DFT results

* Al-substituted perovskite BaZrO3 (1 Al_Zr + 1 H_i per 8 f.u.), stress-free P1 cell, most stable ordering found, pseudocubic frame with a ≤ b ≤ c: PBEsol (remark: not checked against measurements) lattice constant a 4.138 Å, b 4.162 Å, c-axis lattice constant 4.163 Å, unit-cell volume per formula unit (V/Z) 71.70 Å³, average M–X–M angle between connected octahedra 172.8 deg, max(abs(α − 90°), abs(β − 90°), abs(γ − 90°)) 0.5 deg
* uncovered (110) face of molybdenum, gain peak (mostly the antisymmetric deformation of CH3 bonded to three Mo) in the infrared difference spectrum (after less before, reacting groups only, field normal to the surface, 20 cm-1 line width) of the step Pt(MeCp)Me3 → Pt(MeCp)Me2* + Me*, in-plane cell area of 1.1 nm²: r2SCAN+rVV10 (remark: not checked against measurements; other bonds also changed, which the equation doesn't show; the product may have lower forms) per-cell gain in infrared absorption intensity, given as that of one equally tall line 2.7 km/mol
* CH2CHCCH* → CHCHCCH* + H* on Ir(100): harmonic transition-state theory on rev-vdW-DF2 (remark: this method missed its lab check on barriers) base-10 logarithm of the forward reaction rate constant in s⁻¹ at 200 °C 11.1, base-10 logarithm of the forward reaction rate constant in s⁻¹ at 300 °C 11.4, base-10 logarithm of the forward reaction rate constant in s⁻¹ at 400 °C 11.7, common logarithm of the rate constant of the back reaction in s⁻¹ per site, at 300 °C and unit coverages 7.6, log10 of the reactive sticking probability at 300 °C 0.0
* loss of one H atom from adsorbed CH3CHCHC(CH3)O to the surface, forming CH3CCHC(CH3)O* and H*, on Al-terminated NiAl(100): r2SCAN+rVV10//rev-vdW-DF2 (remark: the same calculation in rev-vdW-DF2 missed its lab check) reaction barrier measured from the adsorbed reactant 1.33 eV, ETS − E(gas-phase reactant) -2.32 eV
* Zr segregated at the Σ7 (321)[-111] symmetric tilt grain boundary in fcc Cu, area per solute atom of 0.96 nm²: r²SCAN (remark: not checked against measurements) ΔE_seg,FS from substitutional bulk Cu, minimum-energy site on either fracture surface, negative if bound -0.47 eV
* bixbyite indium oxide (Ia-3, no. 206), Rh substitutional on In, charge +2, spin 1, on the In site with 6 O at a mean 2.18 Å, about Ci symmetry, nucleus: O with 1 Rh at 2.02 Å and 3 In at 2.22 to 2.28 Å, 2.02 Å from the atom with the most spin, mean of 2 alike: HSE06 Fermi contact hyperfine coupling a_iso of ¹⁷O -0.23 MHz, electron–nuclear dipolar coupling constant T for ¹⁷O (A∥ = A_iso + 2T) -2.29 MHz, quadrupolar coupling constant χ of oxygen-17 -5.51 MHz, η_EFG 0.14, Voronoi atomic spin population ρ 0.005 electrons
* a-HfSiO4, reaction Hf-O + CH3OH → Hf-OCH3 + H-O of one molecule with one Hf-O bond, reaction product at a typical 2.19 Å bond, attacked Hf 7-fold coordinated by O, leaving O bound to 1 Si and 2 Hf at 87° and 136° to the bond: r2SCAN+rVV10 (remark: a learned potential made the glass; other bonds change too; the attacked bond doesn't fully break) Bader charge on the attacked Hf atom 2.60 e, Bader charge of the leaving oxygen -1.49 e, net atomic charge of the molecule's O from Bader analysis -1.22 e, net Bader charge on the transferring H 0.64 e
* hydroxyl-terminated wurtzite ZnO(0001) with bridging OH at a surface density of 5.6 nm⁻², F atom (bonded to Zn of the surface) of reacted ClF3 (split into ClF2 (on O and Zn) and F (on Zn)), at a coverage of 0.92/nm²: HSE06 ΔSCF on r2SCAN+rVV10 geometries (remark: its lab check passed, but had no case like this; the slab has an unscreened polarization field; the slab's own field lowers the top's lines by roughly 0.2 eV against the substrate's; other products may be lower) F 1s binding energy (referenced to the vacuum level of the adsorbate-free surface, calibrated to one measured line) 686.59 eV
* substitutional Cl at the O site in a-InGaZnO with In:Ga:Zn = 1:1:4, O site, original bond lengths 1.84 Å (Ga), 1.99 Å (Zn), 2.18 Å (In), 2.25 Å (Zn): HSE06 (relaxed in HSE06) (remark: a learned potential made the glass; not checked against measurements; one site in one model) Fermi level, counted upwards from the conduction band minimum, at which the ion takes two electrons and parts into a neutral O vacancy and a distant ion (charge +1) 0.13 eV
* surface reaction AlCl3* + CuCl* → AlCl4* + Cu* on an Al/Cu-terminated η2-CuAl(001) slab in the b < c < a axis setting: harmonic transition-state theory on RPBE//rev-vdW-DF2 (remark: only an estimate, as no saddle converged; further bonds break past the saddle) base-10 logarithm of the per-site forward rate constant in s⁻¹ at 200 °C and unit coverages 4.0, base-10 logarithm of the per-site forward rate constant in s⁻¹ at 300 °C and unit coverages 5.5, base-10 logarithm of the per-site forward rate constant in s⁻¹ at 400 °C and unit coverages 6.6, common logarithm of the rate constant of the back reaction in s⁻¹ per site, at 300 °C and unit coverages 12.6
* iridium monosilicide (Pnma, no. 62), Cl bound to the Ir vacancy, Cl coordinated by 4 Si and 1 Ir, vacancy formation energy included, Cl referenced to Cl2 gas and removed Ir to elemental Ir: r2SCAN+rVV10 on rescaled r2SCAN geometries (remark: not checked against measurements) dissolution energy neglecting zero-point vibrations 3.18 eV, impurity solution energy after r2SCAN zero-point correction 3.21 eV
* amorphous multicomponent oxide with In, Ga and Zn cations in a mole ratio of 5:1:6, O atom (bonded to 2 In and 1 Zn; to 3 In and 1 Zn without the defect; 2.94 Å from the defect) at an O vacancy holding one H (charge +1; as H on metal; the missing O was bonded to 1 In and 2 Zn; nearest metals Zn at 1.9 Å, Zn at 2.0 Å, In at 2.3 Å, Zn at 2.8 Å and Zn at 3.1 Å): r²SCAN (remark: not checked against measurements; a learned potential made the glass; includes a lasting rearrangement of the glass; without the cell's charged background, about 0.2 eV higher per unit of positive charge; with the core hole its sign may differ) initial-state chemical shift of the O 1s binding energy from its mean in the defect-free film -0.13 eV, initial-state contribution to the O 1s binding energy shift, referenced to the same atom with no defect present -0.21 eV
* the gas-phase ligand exchange Ni(tmeda)Cl2 + SiH2I2 → Ni(tmeda)ClI + SiH2ClI, tmeda: tetramethylethylenediamine: ωB97X-D3(BJ) reacting Ni-Cl bond length in reactant 1 2.21 Å, MBO(Ni–Cl) for the reacting bond in the first reactant 0.83, atomic charge of Ni in the first reactant from Hirshfeld population analysis 0.28 e, second reactant's reacting Si–I bond length 2.41 Å, Mayer bond order in reactant 2 of the Si–I bond involved in the reaction 1.18, q(Si) (Hirshfeld, second reactant) 0.24 e
* a regular Si-O bond near the interface of SiO2 on Si0.5Ge0.5(001) strained to Si, 0.6 Å into the Si0.5Ge0.5 from interface 1, total charge 0, reaction: Si-O + H2O → Si-OH + H-O: HSE06 + transition-state theory with a kT/h prefactor (remark: one path at one site in one model; not checked against measurements) order of magnitude, log10(k/s⁻¹), of the forward rate with zero-point vibrational energy correction at 125 °C -5.3, order of magnitude, log10(k/s⁻¹), of the forward rate with zero-point vibrational energy correction at 400 °C 2.4, log10 of the reverse-reaction rate per second with zero-point vibrational energy correction, 125 °C 7.3, log10 of the reverse-reaction rate per second with zero-point vibrational energy correction, 400 °C 9.8
* Ba-doped Sr4Ti3O10 (Ruddlesden-Popper phase, 2 Sr replaced per 2 formula units), lowest-energy arrangement found, stress-free, space group I4mm, axes of the ideal Ruddlesden-Popper cell with a ≤ b, single domain at 0 K, clamped strain: LDA (remark: the same calculation in r2SCAN+rVV10 missed its lab check; functionals disagree over twofold along one direction; functionals disagree on whether it's polar; the cell is polar, so this may be a frozen ferroelectric's response) lowest principal static dielectric constant 38.0, second-largest principal static dielectric constant 281, ε_static (largest eigenvalue) 281
* hydroxylated α-Al2O3(1-102) surface with 4.1 terminal and 4.1 bridging OH groups per nm², surface Al atom (bonded to 5 O, and to Cl of the adsorbate; 1.6 Å below the adsorbate-free surface's top heavy atom) beside reacted SiCl4 (split into Cl3Si (on O) and Cl (on Al)), at a coverage of 0.82/nm²: PBEsol ΔSCF on r2SCAN+rVV10 geometries (remark: its lab check passed, but had no case like this; its calibration, in a metal, may not carry over; other products may be lower) Al 2p3/2 binding energy (referenced to the vacuum level of the adsorbate-free surface, calibrated to one measured line) 78.96 eV
* surface reaction H2(a) → 2 H(a) on ruthenium (0001) precovered with 2.5 MeCp per square nanometre, in-plane cell area 1.59 nm²: optB88-vdW//rev-vdW-DF2 (remark: the same calculation in rev-vdW-DF2 missed its lab check on clean surfaces' barriers; an adsorbed state may be short-lived) reaction barrier measured from the adsorbed reactant 0.01 eV
* monoclinic gallium oxide, N-Li pair (N_{O}–Li_{i}), O site (4 × Ga, 1.87–2.07 Å), q = 0: r²SCAN (remark: such values missed their lab check, which had only other elements) Ga 2p XPS binding energy shift from the pristine host (initial-state approximation, one atom 1.1 Å away from the defect center) 0.04 eV, Ga 2p XPS binding energy shift from the pristine host (initial-state approximation, one atom 2.3 Å away from the defect center) -0.28 eV, Ga 2p XPS binding energy shift from the pristine host (initial-state approximation, one atom 2.5 Å away from the defect center) -0.29 eV, Ga 2p XPS binding energy shift from the pristine host (initial-state approximation, one atom 3.0 Å away from the defect center) 0.25 eV, Ga 2p XPS binding energy shift from the pristine host (initial-state approximation, one atom 3.2 Å away from the defect center) 0.05 eV, Ga 2p XPS binding energy shift from the pristine host (initial-state approximation, one atom 3.5 Å away from the defect center) -0.43 eV
* bare β-Si3N4(0001), surface N atom (bonded to H and 2 Si; 0.3 Å below the adsorbate-free surface's top heavy atom) beside reacted HfCp(NMe2)3 (split into C11H22HfN3 (on N and Si) and H (on N)), coverage 0.67 per nm²: r2SCAN ΔSCF on r2SCAN+rVV10 geometries (remark: its lab check passed, but had no case like this; the surface is metastable, as it has a lower form; other products may be lower) N 1s binding energy (referenced to the vacuum level of the adsorbate-free surface, calibrated to one measured line) 404.43 eV, N 1s core-level shift with respect to the substrate line 1.80 eV, initial-state component of the N 1s binding energy shift with respect to the substrate line 1.57 eV, core-hole screening contribution to the N 1s BE shift relative to the substrate signal 0.23 eV
* V_O–N complex near the interface of Al2O3 with As-terminated GaAs(001), a-Al2O3, 1.8 Å from interface 1 = upper As-terminated GaAs(001) surface in contact with Al2O3: HSE06 (remark: one site in one model; not checked against measurements) energy of reaction for passivation, with the atomic chemical potential fixed by N2 molecules and EF at the centre of the GaAs band gap (negative if energy is released) -3.60 eV, ΔE_pass for NH3 → 3/2 H2 passivation (exothermic < 0), EF at midgap of GaAs -2.48 eV
* Al3Ni2 (P-3m1, no. 164), S diffusing interstitially, ground state S on an Ni site with that Ni atom ejected, highest saddle for diffusion in the (001) plane, S coordinated by 5 Ni and 4 Al, host Al relaxed off lattice sites: r²SCAN vibrational quantum of S for the lower of two modes orthogonal to the reaction coordinate (rigid host) 23 meV, higher vibrational energy ħω of S perpendicular to the migration path (host atoms fixed) 32 meV
* diamond (carbon), S-H pair (S_{C}–H_{i}), charge -1, atom: C with 3 C at 1.45 to 1.54 Å and 1 S at 1.71 Å, 1.7 Å from the defect: HSE06 ΔSCF on r2SCAN geometries (remark: such values missed their lab check; one k-point can split like atoms by about 0.3 eV) C 1s XPS chemical shift relative to the defect-free host -2.53 eV
* hafnium diboride (P6/mmm, no. 191), AlB2 prototype, [10-10] tensile loading, all other stresses zero: r²SCAN σ_true (tension, ε = 12.5%) 35.2 GPa, σ_true (tension, ε = 13.8%) 34.6 GPa, σ_true (tension, ε = 15%) 33.6 GPa
* Si0.5Ge0.5(001)-(2×1) at the Si in-plane lattice parameter (ε = −2.0%), otherwise clean, reaction BCl* → B* + Cl* (decomposition of an adsorbed fragment; the group's Cl moves to a surface Ge atom that is bonded to its site) bridging neighbouring atoms of two dimers in one row (Si and Si), A = 2.36 nm² per surface cell: r2SCAN+rVV10 (remark: this method missed its lab check on barriers; a state with two lone dangling bonds may have a lower, spin-polarized form; one random arrangement of the alloy; the reference surface relaxed to a lower form) Ea 1.39 eV, reverse barrier 0.98 eV